Relaxed structures from a DFT study of these cases:
- a 2-atom Mn cluster on bare TaC(100)
- a single Mn adatom on bare TaC(100)
- a 3-atom Mn cluster on bare TaC(100)
- a 4-atom Mn cluster on bare TaC(100)
- a 5-atom Mn cluster on bare TaC(100)
- a 6-atom Mn cluster on bare TaC(100)

They can include metastable forms and reference structures, such as a clean host or a free molecule. Learned potentials proposed many of the starting structures, and made any amorphous part.

A slab (C52Mn3Ta52, net moment 12.6 μB), relaxed in r2SCAN+rVV10 with the first 52 atoms held:
107
Lattice="11.3545 0 0 0 11.3545 0 0 0 25.2" pbc="T T F"
C 0 0 2
Ta 2.184 0.437 2
C 4.367 0.873 2
Ta 6.551 1.31 2
C 8.734 1.747 2
Ta 10.918 2.184 2
C 1.747 2.62 2
Ta 3.93 3.057 2
C 6.114 3.494 2
Ta 8.298 3.93 2
C 10.481 4.367 2
Ta 1.31 4.804 2
C 3.494 5.24 2
Ta 5.677 5.677 2
C 7.861 6.114 2
Ta 10.044 6.551 2
C 0.873 6.987 2
Ta 3.057 7.424 2
C 5.24 7.861 2
Ta 7.424 8.298 2
C 9.608 8.734 2
Ta 0.437 9.171 2
C 2.62 9.608 2
Ta 4.804 10.044 2
C 6.987 10.481 2
Ta 9.171 10.918 2
Ta 0 0 4.227
C 2.184 0.437 4.227
Ta 4.367 0.873 4.227
C 6.551 1.31 4.227
Ta 8.734 1.747 4.227
C 10.918 2.184 4.227
Ta 1.747 2.62 4.227
C 3.93 3.057 4.227
Ta 6.114 3.494 4.227
C 8.298 3.93 4.227
Ta 10.481 4.367 4.227
C 1.31 4.804 4.227
Ta 3.494 5.24 4.227
C 5.677 5.677 4.227
Ta 7.861 6.114 4.227
C 10.044 6.551 4.227
Ta 0.873 6.987 4.227
C 3.057 7.424 4.227
Ta 5.24 7.861 4.227
C 7.424 8.298 4.227
Ta 9.608 8.734 4.227
C 0.437 9.171 4.227
Ta 2.62 9.608 4.227
C 4.804 10.044 4.227
Ta 6.987 10.481 4.227
C 9.171 10.918 4.227
Ta 2.159 0.452 6.411
Ta 6.565 1.306 6.398
Ta 3.916 3.061 6.399
Ta 8.322 3.915 6.411
Ta 5.673 5.679 6.388
Ta 10.052 6.545 6.393
Ta 3.056 7.408 6.397
Ta 7.426 8.314 6.397
Ta 0.429 9.177 6.393
Ta 4.808 10.042 6.388
C 0.002 0.002 6.473
C 4.367 0.872 6.47
C 8.735 1.753 6.473
Ta 10.918 2.183 6.492
C 1.746 2.614 6.473
C 6.114 3.495 6.469
C 10.479 4.365 6.473
Ta 1.293 4.775 6.481
C 3.495 5.235 6.496
C 7.861 6.119 6.47
C 0.872 6.985 6.495
C 5.24 7.861 6.472
C 9.609 8.736 6.496
C 2.62 9.602 6.47
C 6.986 10.486 6.496
Ta 9.188 10.946 6.481
Ta 4.38 0.866 8.538
Ta 6.101 3.501 8.538
Ta 7.838 6.12 8.537
Ta 5.24 7.861 8.543
Ta 2.643 9.602 8.537
Ta 8.667 1.786 8.618
C 10.918 2.183 8.632
Ta 1.815 2.581 8.618
Ta 10.423 4.419 8.614
Ta 3.519 5.253 8.579
Ta 0.88 7.019 8.575
Ta 9.601 8.703 8.575
Ta 6.962 10.469 8.579
Ta 0.058 11.303 8.614
C 2.2 0.421 8.742
C 6.537 1.319 8.723
C 3.944 3.048 8.723
C 8.281 3.946 8.742
C 1.318 4.808 8.689
C 5.675 5.682 8.724
C 10.033 6.562 8.73
C 3.062 7.425 8.722
C 7.419 8.296 8.722
C 0.448 9.159 8.729
C 4.806 10.04 8.724
C 9.163 10.913 8.689
Mn 10.918 2.183 10.617
Mn 1.091 4.464 10.672
Mn 9.39 11.257 10.672

A slab (C52Mn3Ta52, net moment 12.6 μB), relaxed in r2SCAN+rVV10 with the first 52 atoms held:
107
Lattice="11.3545 0 0 0 11.3545 0 0 0 25.2" pbc="T T F"
C 0 0 2
Ta 2.184 0.437 2
C 4.367 0.873 2
Ta 6.551 1.31 2
C 8.734 1.747 2
Ta 10.918 2.184 2
C 1.747 2.62 2
Ta 3.93 3.057 2
C 6.114 3.494 2
Ta 8.298 3.93 2
C 10.481 4.367 2
Ta 1.31 4.804 2
C 3.494 5.24 2
Ta 5.677 5.677 2
C 7.861 6.114 2
Ta 10.044 6.551 2
C 0.873 6.987 2
Ta 3.057 7.424 2
C 5.24 7.861 2
Ta 7.424 8.298 2
C 9.608 8.734 2
Ta 0.437 9.171 2
C 2.62 9.608 2
Ta 4.804 10.044 2
C 6.987 10.481 2
Ta 9.171 10.918 2
Ta 0 0 4.227
C 2.184 0.437 4.227
Ta 4.367 0.873 4.227
C 6.551 1.31 4.227
Ta 8.734 1.747 4.227
C 10.918 2.184 4.227
Ta 1.747 2.62 4.227
C 3.93 3.057 4.227
Ta 6.114 3.494 4.227
C 8.298 3.93 4.227
Ta 10.481 4.367 4.227
C 1.31 4.804 4.227
Ta 3.494 5.24 4.227
C 5.677 5.677 4.227
Ta 7.861 6.114 4.227
C 10.044 6.551 4.227
Ta 0.873 6.987 4.227
C 3.057 7.424 4.227
Ta 5.24 7.861 4.227
C 7.424 8.298 4.227
Ta 9.608 8.734 4.227
C 0.437 9.171 4.227
Ta 2.62 9.608 4.227
C 4.804 10.044 4.227
Ta 6.987 10.481 4.227
C 9.171 10.918 4.227
Ta 2.198 0.433 6.397
Ta 10.903 2.188 6.397
Ta 3.956 3.041 6.411
Ta 1.305 4.806 6.386
Ta 5.685 5.672 6.392
Ta 10.043 6.534 6.396
Ta 3.058 7.44 6.395
Ta 7.416 8.303 6.392
Ta 0.442 9.169 6.386
Ta 9.145 10.934 6.411
C 4.368 0.88 6.474
Ta 6.551 1.31 6.496
C 8.734 1.741 6.474
C 1.747 2.622 6.47
C 6.111 3.492 6.473
Ta 8.28 3.901 6.483
C 10.482 4.362 6.496
C 3.494 5.245 6.47
C 7.86 6.112 6.495
C 0.873 6.987 6.471
C 5.241 7.863 6.495
C 9.607 8.729 6.47
C 2.62 9.613 6.496
Ta 4.821 10.074 6.483
C 6.99 10.483 6.473
C 0 11.353 6.469
Ta 1.734 2.628 8.537
Ta 3.47 5.247 8.536
Ta 0.873 6.987 8.541
Ta 9.632 8.729 8.536
Ta 0.013 11.347 8.537
Ta 4.298 0.912 8.618
C 6.551 1.31 8.632
Ta 8.803 1.708 8.618
Ta 6.054 3.547 8.614
Ta 10.507 4.38 8.578
Ta 7.867 6.147 8.574
Ta 5.234 7.829 8.573
Ta 2.595 9.595 8.578
Ta 7.046 10.428 8.614
C 2.17 0.445 8.722
C 10.931 2.175 8.722
C 3.913 3.073 8.74
C 8.305 3.935 8.688
C 1.308 4.808 8.723
C 5.666 5.689 8.729
C 10.049 6.552 8.72
C 3.052 7.423 8.72
C 7.435 8.286 8.729
C 0.439 9.166 8.723
C 4.796 10.04 8.69
C 9.188 10.902 8.74
Mn 6.551 1.31 10.616
Mn 8.078 3.594 10.669
Mn 5.025 10.386 10.672

A slab (C52Mn3Ta52, net moment 3.3 μB), relaxed in r2SCAN+rVV10 with the first 52 atoms held:
107
Lattice="11.3545 0 0 0 11.3545 0 0 0 25.2" pbc="T T F"
C 0 0 2
Ta 2.184 0.437 2
C 4.367 0.873 2
Ta 6.551 1.31 2
C 8.734 1.747 2
Ta 10.918 2.184 2
C 1.747 2.62 2
Ta 3.93 3.057 2
C 6.114 3.494 2
Ta 8.298 3.93 2
C 10.481 4.367 2
Ta 1.31 4.804 2
C 3.494 5.24 2
Ta 5.677 5.677 2
C 7.861 6.114 2
Ta 10.044 6.551 2
C 0.873 6.987 2
Ta 3.057 7.424 2
C 5.24 7.861 2
Ta 7.424 8.298 2
C 9.608 8.734 2
Ta 0.437 9.171 2
C 2.62 9.608 2
Ta 4.804 10.044 2
C 6.987 10.481 2
Ta 9.171 10.918 2
Ta 0 0 4.227
C 2.184 0.437 4.227
Ta 4.367 0.873 4.227
C 6.551 1.31 4.227
Ta 8.734 1.747 4.227
C 10.918 2.184 4.227
Ta 1.747 2.62 4.227
C 3.93 3.057 4.227
Ta 6.114 3.494 4.227
C 8.298 3.93 4.227
Ta 10.481 4.367 4.227
C 1.31 4.804 4.227
Ta 3.494 5.24 4.227
C 5.677 5.677 4.227
Ta 7.861 6.114 4.227
C 10.044 6.551 4.227
Ta 0.873 6.987 4.227
C 3.057 7.424 4.227
Ta 5.24 7.861 4.227
C 7.424 8.298 4.227
Ta 9.608 8.734 4.227
C 0.437 9.171 4.227
Ta 2.62 9.608 4.227
C 4.804 10.044 4.227
Ta 6.987 10.481 4.227
C 9.171 10.918 4.227
Ta 2.167 0.443 6.408
Ta 6.567 1.304 6.408
Ta 3.925 3.058 6.391
Ta 8.311 3.919 6.408
Ta 1.304 4.79 6.407
Ta 5.675 5.683 6.396
Ta 10.044 6.551 6.385
Ta 3.059 7.418 6.396
Ta 7.43 8.312 6.407
Ta 0.423 9.182 6.408
Ta 4.809 10.043 6.391
C 4.367 0.873 6.474
C 8.73 1.751 6.47
Ta 10.905 2.16 6.501
C 1.75 2.617 6.496
C 6.115 3.496 6.469
C 10.48 4.368 6.495
C 3.491 5.238 6.472
C 7.861 6.118 6.475
C 0.873 6.984 6.475
C 5.243 7.863 6.472
C 9.608 8.734 6.495
C 2.619 9.605 6.47
C 6.985 10.484 6.496
Ta 9.184 10.941 6.5
C 0.004 11.351 6.47
Ta 4.367 0.873 8.543
Ta 6.092 3.507 8.539
Ta 3.49 5.249 8.545
Ta 7.847 6.111 8.544
Ta 0.887 6.99 8.544
Ta 5.244 7.852 8.545
Ta 2.642 9.594 8.539
Ta 8.662 1.797 8.617
Ta 1.784 2.636 8.589
Ta 10.482 4.409 8.585
Ta 9.607 8.692 8.585
Ta 6.95 10.466 8.589
Ta 0.072 11.304 8.617
C 2.197 0.426 8.726
C 6.537 1.321 8.726
C 10.922 2.186 8.664
C 3.931 3.058 8.729
C 8.285 3.943 8.727
C 1.317 4.808 8.724
C 5.677 5.682 8.72
C 10.044 6.551 8.734
C 3.057 7.419 8.72
C 7.417 8.293 8.724
C 0.449 9.159 8.727
C 4.803 10.043 8.729
C 9.166 10.915 8.664
Mn 10.804 2.01 10.618
Mn 9.284 11.092 10.618
Mn 10.033 0.881 12.752

A slab (C52Mn3Ta52, net moment 11.4 μB), relaxed in RPBE with the first 52 atoms held:
107
Lattice="11.3545 0 0 0 11.3545 0 0 0 25.2" pbc="T T F"
C 0 0 2
Ta 2.184 0.437 2
C 4.367 0.873 2
Ta 6.551 1.31 2
C 8.734 1.747 2
Ta 10.918 2.184 2
C 1.747 2.62 2
Ta 3.93 3.057 2
C 6.114 3.494 2
Ta 8.298 3.93 2
C 10.481 4.367 2
Ta 1.31 4.804 2
C 3.494 5.24 2
Ta 5.677 5.677 2
C 7.861 6.114 2
Ta 10.044 6.551 2
C 0.873 6.987 2
Ta 3.057 7.424 2
C 5.24 7.861 2
Ta 7.424 8.298 2
C 9.608 8.734 2
Ta 0.437 9.171 2
C 2.62 9.608 2
Ta 4.804 10.044 2
C 6.987 10.481 2
Ta 9.171 10.918 2
Ta 0 0 4.227
C 2.184 0.437 4.227
Ta 4.367 0.873 4.227
C 6.551 1.31 4.227
Ta 8.734 1.747 4.227
C 10.918 2.184 4.227
Ta 1.747 2.62 4.227
C 3.93 3.057 4.227
Ta 6.114 3.494 4.227
C 8.298 3.93 4.227
Ta 10.481 4.367 4.227
C 1.31 4.804 4.227
Ta 3.494 5.24 4.227
C 5.677 5.677 4.227
Ta 7.861 6.114 4.227
C 10.044 6.551 4.227
Ta 0.873 6.987 4.227
C 3.057 7.424 4.227
Ta 5.24 7.861 4.227
C 7.424 8.298 4.227
Ta 9.608 8.734 4.227
C 0.437 9.171 4.227
Ta 2.62 9.608 4.227
C 4.804 10.044 4.227
Ta 6.987 10.481 4.227
C 9.171 10.918 4.227
Ta 2.196 0.433 6.433
Ta 10.905 2.187 6.433
Ta 3.95 3.045 6.443
Ta 1.306 4.805 6.421
Ta 5.685 5.672 6.428
Ta 10.042 6.535 6.43
Ta 3.059 7.439 6.43
Ta 7.417 8.303 6.428
Ta 0.441 9.17 6.42
Ta 9.151 10.93 6.442
C 0.001 -0.001 6.495
C 4.367 0.88 6.505
Ta 6.551 1.31 6.527
C 8.735 1.74 6.506
C 1.746 2.621 6.495
C 6.11 3.493 6.505
Ta 8.284 3.905 6.522
C 10.481 4.362 6.521
C 3.493 5.246 6.496
C 7.86 6.112 6.52
C 0.873 6.987 6.498
C 5.241 7.863 6.52
C 9.609 8.729 6.496
C 2.62 9.612 6.521
Ta 4.818 10.07 6.522
C 6.991 10.482 6.503
Ta 1.735 2.627 8.592
Ta 10.509 4.379 8.636
Ta 3.472 5.248 8.592
Ta 7.867 6.146 8.63
Ta 0.873 6.987 8.598
Ta 5.234 7.83 8.63
Ta 9.629 8.727 8.592
Ta 2.592 9.596 8.635
Ta 0.012 11.347 8.592
Ta 4.299 0.913 8.675
C 6.55 1.31 8.693
Ta 8.803 1.706 8.677
Ta 6.055 3.546 8.674
Ta 7.046 10.429 8.671
C 2.168 0.445 8.793
C 10.933 2.175 8.793
C 3.913 3.074 8.812
C 8.305 3.934 8.756
C 1.309 4.809 8.795
C 5.666 5.69 8.801
C 10.05 6.551 8.792
C 3.052 7.424 8.792
C 7.436 8.284 8.801
C 0.438 9.166 8.795
C 4.796 10.041 8.758
C 9.189 10.901 8.812
Mn 6.552 1.312 10.652
Mn 8.075 3.583 10.705
Mn 5.027 10.392 10.707

A slab (C52Mn3Ta52, net moment 2.9 μB), relaxed in PBEsol with the first 52 atoms held:
107
Lattice="11.3545 0 0 0 11.3545 0 0 0 25.2" pbc="T T F"
C 0 0 2
Ta 2.184 0.437 2
C 4.367 0.873 2
Ta 6.551 1.31 2
C 8.734 1.747 2
Ta 10.918 2.184 2
C 1.747 2.62 2
Ta 3.93 3.057 2
C 6.114 3.494 2
Ta 8.298 3.93 2
C 10.481 4.367 2
Ta 1.31 4.804 2
C 3.494 5.24 2
Ta 5.677 5.677 2
C 7.861 6.114 2
Ta 10.044 6.551 2
C 0.873 6.987 2
Ta 3.057 7.424 2
C 5.24 7.861 2
Ta 7.424 8.298 2
C 9.608 8.734 2
Ta 0.437 9.171 2
C 2.62 9.608 2
Ta 4.804 10.044 2
C 6.987 10.481 2
Ta 9.171 10.918 2
Ta 0 0 4.227
C 2.184 0.437 4.227
Ta 4.367 0.873 4.227
C 6.551 1.31 4.227
Ta 8.734 1.747 4.227
C 10.918 2.184 4.227
Ta 1.747 2.62 4.227
C 3.93 3.057 4.227
Ta 6.114 3.494 4.227
C 8.298 3.93 4.227
Ta 10.481 4.367 4.227
C 1.31 4.804 4.227
Ta 3.494 5.24 4.227
C 5.677 5.677 4.227
Ta 7.861 6.114 4.227
C 10.044 6.551 4.227
Ta 0.873 6.987 4.227
C 3.057 7.424 4.227
Ta 5.24 7.861 4.227
C 7.424 8.298 4.227
Ta 9.608 8.734 4.227
C 0.437 9.171 4.227
Ta 2.62 9.608 4.227
C 4.804 10.044 4.227
Ta 6.987 10.481 4.227
C 9.171 10.918 4.227
Ta 2.198 0.435 6.39
Ta 10.903 2.187 6.393
Ta 3.945 3.05 6.392
Ta 1.302 4.808 6.381
Ta 5.685 5.674 6.39
Ta 10.041 6.534 6.39
Ta 3.061 7.441 6.389
Ta 7.418 8.303 6.386
Ta 0.446 9.168 6.381
Ta 9.156 10.925 6.393
C 4.364 0.883 6.457
Ta 6.549 1.308 6.471
C 8.737 1.737 6.458
C 1.744 2.624 6.451
C 6.105 3.495 6.458
Ta 8.28 3.901 6.475
C 10.479 4.361 6.473
C 3.491 5.249 6.454
C 7.859 6.111 6.472
C 0.874 6.988 6.456
C 5.242 7.866 6.472
C 9.611 8.727 6.454
C 2.623 9.614 6.473
Ta 4.821 10.075 6.475
C 6.995 10.48 6.457
C 0.004 11.352 6.452
Ta 1.729 2.632 8.515
Ta 3.466 5.254 8.515
Ta 7.868 6.147 8.547
Ta 0.874 6.989 8.521
Ta 5.237 7.832 8.545
Ta 9.638 8.724 8.516
Ta 2.597 9.599 8.549
Ta 0.021 11.346 8.514
Ta 4.283 0.93 8.589
C 6.549 1.311 8.594
Ta 8.816 1.689 8.591
Ta 6.032 3.554 8.589
Ta 10.508 4.379 8.55
Ta 7.067 10.419 8.586
C 2.169 0.449 8.705
C 10.929 2.173 8.704
C 3.904 3.082 8.708
C 8.302 3.93 8.685
C 1.305 4.81 8.7
C 5.664 5.693 8.71
C 10.049 6.545 8.703
C 3.056 7.433 8.705
C 7.44 8.282 8.71
C 0.444 9.166 8.698
C 4.803 10.048 8.706
C 9.198 10.894 8.708
Mn 6.531 1.282 10.433
Mn 7.988 3.463 10.518
Mn 5.149 10.577 10.537

A slab (C52Mn3Ta52, net moment 2.8 μB), relaxed in RPBE with the first 52 atoms held:
107
Lattice="11.3545 0 0 0 11.3545 0 0 0 25.2" pbc="T T F"
C 0 0 2
Ta 2.184 0.437 2
C 4.367 0.873 2
Ta 6.551 1.31 2
C 8.734 1.747 2
Ta 10.918 2.184 2
C 1.747 2.62 2
Ta 3.93 3.057 2
C 6.114 3.494 2
Ta 8.298 3.93 2
C 10.481 4.367 2
Ta 1.31 4.804 2
C 3.494 5.24 2
Ta 5.677 5.677 2
C 7.861 6.114 2
Ta 10.044 6.551 2
C 0.873 6.987 2
Ta 3.057 7.424 2
C 5.24 7.861 2
Ta 7.424 8.298 2
C 9.608 8.734 2
Ta 0.437 9.171 2
C 2.62 9.608 2
Ta 4.804 10.044 2
C 6.987 10.481 2
Ta 9.171 10.918 2
Ta 0 0 4.227
C 2.184 0.437 4.227
Ta 4.367 0.873 4.227
C 6.551 1.31 4.227
Ta 8.734 1.747 4.227
C 10.918 2.184 4.227
Ta 1.747 2.62 4.227
C 3.93 3.057 4.227
Ta 6.114 3.494 4.227
C 8.298 3.93 4.227
Ta 10.481 4.367 4.227
C 1.31 4.804 4.227
Ta 3.494 5.24 4.227
C 5.677 5.677 4.227
Ta 7.861 6.114 4.227
C 10.044 6.551 4.227
Ta 0.873 6.987 4.227
C 3.057 7.424 4.227
Ta 5.24 7.861 4.227
C 7.424 8.298 4.227
Ta 9.608 8.734 4.227
C 0.437 9.171 4.227
Ta 2.62 9.608 4.227
C 4.804 10.044 4.227
Ta 6.987 10.481 4.227
C 9.171 10.918 4.227
Ta 2.171 0.443 6.44
Ta 6.564 1.304 6.44
Ta 3.925 3.058 6.425
Ta 8.309 3.922 6.44
Ta 1.305 4.79 6.441
Ta 5.675 5.683 6.428
Ta 10.044 6.551 6.417
Ta 3.059 7.418 6.428
Ta 7.429 8.311 6.441
Ta 0.425 9.179 6.44
Ta 4.809 10.043 6.425
C 4.367 0.873 6.5
C 8.729 1.751 6.499
Ta 10.908 2.166 6.537
C 1.75 2.618 6.525
C 6.115 3.496 6.495
C 10.48 4.369 6.524
C 3.491 5.239 6.498
C 7.861 6.118 6.501
C 0.873 6.983 6.501
C 5.243 7.863 6.498
C 9.608 8.733 6.524
C 2.62 9.605 6.495
C 6.985 10.483 6.525
Ta 9.181 10.936 6.537
C 0.005 11.35 6.499
Ta 4.367 0.873 8.597
Ta 6.093 3.508 8.592
Ta 10.482 4.407 8.647
Ta 3.491 5.248 8.6
Ta 7.848 6.114 8.599
Ta 0.886 6.988 8.599
Ta 5.244 7.853 8.6
Ta 9.607 8.695 8.647
Ta 2.641 9.593 8.592
Ta 8.662 1.798 8.669
C 10.921 2.184 8.727
Ta 1.783 2.634 8.651
Ta 6.951 10.467 8.651
C 9.168 10.917 8.727
Ta 0.072 11.303 8.669
C 2.197 0.425 8.795
C 6.537 1.321 8.795
C 3.933 3.058 8.798
C 8.285 3.944 8.796
C 1.317 4.807 8.798
C 5.677 5.682 8.79
C 10.044 6.551 8.802
C 3.057 7.419 8.789
C 7.418 8.294 8.798
C 0.449 9.158 8.796
C 4.801 10.044 8.798
Mn 10.78 1.974 10.66
Mn 9.308 11.128 10.66
Mn 10.039 0.877 12.765

A slab (C52Mn3Ta52, net moment 2.5 μB), relaxed in PBEsol with the first 52 atoms held:
107
Lattice="11.3545 0 0 0 11.3545 0 0 0 25.2" pbc="T T F"
C 0 0 2
Ta 2.184 0.437 2
C 4.367 0.873 2
Ta 6.551 1.31 2
C 8.734 1.747 2
Ta 10.918 2.184 2
C 1.747 2.62 2
Ta 3.93 3.057 2
C 6.114 3.494 2
Ta 8.298 3.93 2
C 10.481 4.367 2
Ta 1.31 4.804 2
C 3.494 5.24 2
Ta 5.677 5.677 2
C 7.861 6.114 2
Ta 10.044 6.551 2
C 0.873 6.987 2
Ta 3.057 7.424 2
C 5.24 7.861 2
Ta 7.424 8.298 2
C 9.608 8.734 2
Ta 0.437 9.171 2
C 2.62 9.608 2
Ta 4.804 10.044 2
C 6.987 10.481 2
Ta 9.171 10.918 2
Ta 0 0 4.227
C 2.184 0.437 4.227
Ta 4.367 0.873 4.227
C 6.551 1.31 4.227
Ta 8.734 1.747 4.227
C 10.918 2.184 4.227
Ta 1.747 2.62 4.227
C 3.93 3.057 4.227
Ta 6.114 3.494 4.227
C 8.298 3.93 4.227
Ta 10.481 4.367 4.227
C 1.31 4.804 4.227
Ta 3.494 5.24 4.227
C 5.677 5.677 4.227
Ta 7.861 6.114 4.227
C 10.044 6.551 4.227
Ta 0.873 6.987 4.227
C 3.057 7.424 4.227
Ta 5.24 7.861 4.227
C 7.424 8.298 4.227
Ta 9.608 8.734 4.227
C 0.437 9.171 4.227
Ta 2.62 9.608 4.227
C 4.804 10.044 4.227
Ta 6.987 10.481 4.227
C 9.171 10.918 4.227
Ta 2.172 0.443 6.397
Ta 6.562 1.304 6.397
Ta 3.924 3.057 6.385
Ta 8.31 3.924 6.398
Ta 1.304 4.789 6.399
Ta 5.675 5.684 6.387
Ta 10.044 6.551 6.379
Ta 3.059 7.417 6.387
Ta 7.43 8.312 6.399
Ta 0.424 9.178 6.398
Ta 4.811 10.044 6.385
C 4.367 0.873 6.457
C 8.727 1.753 6.452
Ta 10.909 2.166 6.476
C 1.75 2.618 6.478
C 6.115 3.497 6.453
C 10.48 4.369 6.478
C 3.491 5.238 6.456
C 7.861 6.119 6.458
C 0.874 6.982 6.458
C 5.243 7.863 6.456
C 9.609 8.733 6.478
C 2.619 9.605 6.453
C 6.984 10.483 6.478
Ta 9.18 10.935 6.476
C 0.007 11.348 6.452
Ta 4.367 0.873 8.52
Ta 6.093 3.508 8.516
Ta 3.49 5.248 8.523
Ta 7.849 6.114 8.522
Ta 0.885 6.988 8.522
Ta 5.244 7.854 8.523
Ta 2.641 9.594 8.516
Ta 8.658 1.801 8.585
C 10.92 2.183 8.626
Ta 1.78 2.634 8.57
Ta 10.482 4.404 8.566
Ta 9.607 8.697 8.566
Ta 6.954 10.468 8.57
C 9.168 10.918 8.626
Ta 0.076 11.301 8.585
C 2.196 0.425 8.704
C 6.538 1.322 8.704
C 3.93 3.057 8.703
C 8.285 3.943 8.704
C 1.316 4.806 8.706
C 5.677 5.682 8.696
C 10.044 6.551 8.707
C 3.058 7.419 8.695
C 7.418 8.296 8.706
C 0.45 9.158 8.704
C 4.804 10.044 8.703
Mn 10.759 1.942 10.492
Mn 9.328 11.16 10.492
Mn 10.03 0.883 12.466

A slab (C52Mn4Ta52), relaxed in r2SCAN+rVV10 with the first 52 atoms held:
108
Lattice="11.3545 0 0 0 11.3545 0 0 0 25.2" pbc="T T F"
C 0 0 2
Ta 2.184 0.437 2
C 4.367 0.873 2
Ta 6.551 1.31 2
C 8.734 1.747 2
Ta 10.918 2.184 2
C 1.747 2.62 2
Ta 3.93 3.057 2
C 6.114 3.494 2
Ta 8.298 3.93 2
C 10.481 4.367 2
Ta 1.31 4.804 2
C 3.494 5.24 2
Ta 5.677 5.677 2
C 7.861 6.114 2
Ta 10.044 6.551 2
C 0.873 6.987 2
Ta 3.057 7.424 2
C 5.24 7.861 2
Ta 7.424 8.298 2
C 9.608 8.734 2
Ta 0.437 9.171 2
C 2.62 9.608 2
Ta 4.804 10.044 2
C 6.987 10.481 2
Ta 9.171 10.918 2
Ta 0 0 4.227
C 2.184 0.437 4.227
Ta 4.367 0.873 4.227
C 6.551 1.31 4.227
Ta 8.734 1.747 4.227
C 10.918 2.184 4.227
Ta 1.747 2.62 4.227
C 3.93 3.057 4.227
Ta 6.114 3.494 4.227
C 8.298 3.93 4.227
Ta 10.481 4.367 4.227
C 1.31 4.804 4.227
Ta 3.494 5.24 4.227
C 5.677 5.677 4.227
Ta 7.861 6.114 4.227
C 10.044 6.551 4.227
Ta 0.873 6.987 4.227
C 3.057 7.424 4.227
Ta 5.24 7.861 4.227
C 7.424 8.298 4.227
Ta 9.608 8.734 4.227
C 0.437 9.171 4.227
Ta 2.62 9.608 4.227
C 4.804 10.044 4.227
Ta 6.987 10.481 4.227
C 9.171 10.918 4.227
Ta 6.538 1.312 6.393
C 1.747 2.62 6.418
Ta 8.309 3.928 6.393
Ta 5.665 5.668 6.398
Ta 10.053 6.539 6.398
Ta 3.055 7.412 6.393
Ta 7.424 8.297 6.394
Ta 0.439 9.183 6.393
Ta 4.794 10.056 6.398
Ta 9.182 10.927 6.398
C 11.352 0 6.487
Ta 2.176 0.453 6.481
C 4.367 0.871 6.487
C 8.73 1.747 6.499
Ta 10.934 2.19 6.481
Ta 3.914 3.05 6.481
C 6.118 3.493 6.498
C 10.481 4.369 6.487
Ta 1.317 4.787 6.481
C 3.496 5.24 6.487
C 7.86 6.113 6.47
C 0.874 6.991 6.498
C 5.239 7.861 6.47
C 9.608 8.734 6.47
C 2.619 9.604 6.498
C 6.987 10.482 6.47
Ta 1.747 2.62 8.546
Ta 7.848 6.126 8.541
Ta 5.252 7.873 8.541
Ta 9.596 8.722 8.541
Ta 6.999 10.469 8.541
Ta 4.417 0.839 8.62
Ta 8.71 1.736 8.579
Ta 6.138 3.504 8.578
Ta 10.431 4.401 8.62
Ta 3.528 5.29 8.62
Ta 0.863 7.011 8.579
Ta 2.631 9.584 8.579
Ta 11.32 11.305 8.62
C 2.183 0.422 8.679
C 6.558 1.303 8.73
C 10.903 2.184 8.68
C 3.944 3.056 8.68
C 8.29 3.937 8.729
C 1.31 4.818 8.679
C 5.686 5.685 8.725
C 10.036 6.559 8.725
C 3.064 7.432 8.729
C 7.424 8.297 8.715
C 0.43 9.163 8.73
C 4.812 10.035 8.725
C 9.162 10.91 8.725
Mn 2.126 0.717 10.702
Mn 11.201 2.241 10.703
Mn 3.646 2.999 10.703
Mn 1.368 4.523 10.702
